Li3HoBi2S6 in C2/m was studied in HSE06 hybrid DFT (remark: 4f levels left out), where its calculated band gap equals 2.59 eV. MgCoNiGa intermetallic in F-43m, No. 216 was studied in r2SCAN meta-GGA, where its plasma frequency equals 4.50 eV, its rms Fermi velocity equals 5.75 ×10⁵ m/s and its resistivity times mean free path equals 14.4 ×10⁻¹⁶ Ω m². Within r²SCAN+rVV10, Sr3Ag2Bi4 intermetallic in C2/m, No. 12 is found to have an interband ε2 (3 eV) of 14 and an interband ε2 (5 eV) of 6.4. Rb3GdV2O8 in P-3m1 was studied in r2SCAN meta-GGA, where its electron density of states mass equals 1.5 m_e, its effective density of conduction states at 300 K equals 4.7e+19 per cm³, its distance to the next conduction band of its spin equals 0.00 eV, its distance to the conduction bottom of the other spin equals 0.12 eV, its hole mass equals 5.4 m_e and its hole density of states mass equals 13 m_e.